Computed values

an isolated system of one neutral technetium atom and one neutral silver atom (lowest-energy state found, separate α and β spatial orbitals) was studied in scalar-relativistic CCSD(T) (remark: unlike r2SCAN's), where its net number of unpaired spins (1.5 Å apart) equals 2.
Within rev-vdW-DF2, the surface reaction cyclo[CH<sub>2</sub>CH<sub>2</sub>CH<sub>2</sub>CH<sub>2</sub>CH<sub>2</sub>CH<sub>2</sub>](ads) → cyclo[CH<sub>2</sub>CH<sub>2</sub>CH<sub>2</sub>CH<sub>2</sub>CH<sub>2</sub>CH](ads) + H(ads) on Co(0001) (remark: this method missed its lab check) is found to have an activation barrier from the adsorbed reactant of 0.83 eV and an energy of the transition state relative to the gas-phase reactant of 0.25 eV.